DFT results

## the gas-phase reaction GeH3(OMe) → GeH4 + HCHO
ωB97M(2)//PBE0-D3(BJ) results
remark: not checked against measurements; a structure keeps a stray imaginary mode
ΔH‡_298K for a single step: 286.4 kJ/mol

## P on Si's site near the interface of HfO2/SiO2 on Si0.75Ge0.25(001) strained to Si, distance into Si0.75Ge0.25 from interface 1: 3.1 Å (upper (001) face of Si0.75Ge0.25, SiO2 overlayer)
DFT (r2SCAN) results
remark: one site in one model; shallow levels aren't counted
q (E_VBM ≤ EF ≤ E_CBM, Si0.75Ge0.25): 1 e

## gaseous AuS⁺, triplet, cation of: gold monosulfide
ωB97X-D3(BJ) results
internuclear separation R(Au–S): 2.189 Å

## ZrCl4 adsorbed on β-Si3N4(0001) with 6.0 NH2 and 6.0 NH per nm², coverage 0.67 per nm², intact
HSE06-D3//r2SCAN+rVV10 results
remark: not checked against measurements
E_ads (negative for stable adsorption): -1.51 eV

## InGaZnO4 in the amorphous phase, O atom (bonded to 1 In, 1 Ga and 1 Zn; 3.80 Å from the defect) at an O vacancy (charge +2; the missing O was bonded to 1 In, 2 Ga and 1 Zn; nearest metals Ga at 2.3 Å, In at 2.4 Å, Ga at 2.5 Å, Ga at 2.8 Å and Zn at 2.9 Å)
HSE06 on r2SCAN geometries results
remark: such values missed their lab check; a learned potential made the glass; the sign means little, as η is near 1
¹⁷O quadrupolar coupling constant C_Q: 4.65 MHz

## HiPr-amd adsorbed on Ni-terminated δ-Ni2Si(100) (axes b < a < c), HiPr-amd: N,N'-diisopropylacetamidine
rev-vdW-DF2 results
remark: this method missed its lab check
adsorption energy (negative values indicate binding): -2.01 eV
formation energy relative to CH4(g), NH3(g) and H2(g): 4.68 eV

## a 6-atom Cu cluster on bare MgO(100), unreacted with the surface
HSE06+D3(BJ)//r2SCAN+rVV10 results
remark: the same calculation in r2SCAN+rVV10 missed its lab check; the flat form isn't level
energy of the heaped or upright form less the flat-lying form: -0.43 eV

## bulk crystalline ZnF2 [P42/mnm], etch reaction ZnF2(s) + 2 C2H6(g) → Zn(C2H5)2(g) + 2 HF(g)
r2SCAN+rVV10 results
energy change of the overall reaction per etched atom: 4.88 eV